ScGeTe in P4/nmm
functional: PET-OMat-S (machine-learned potential)
remark: without LO-TO splitting
highest optical phonon frequency at Γ: 216 cm^-1

Ni2PtRu in P4/mmm
functional: PET-OMat-S (machine-learned potential)
remark: without LO-TO splitting
highest optical phonon frequency at Γ: 257 cm^-1

RhCo3 in P4/mmm
functional: GGA-PBEsol
remark: without LO-TO splitting
highest optical phonon frequency at Γ: 248 cm^-1

BiHgCsF6 in P312
functional: GGA-PBEsol
remark: without LO-TO splitting
highest optical phonon frequency at Γ: 406 cm^-1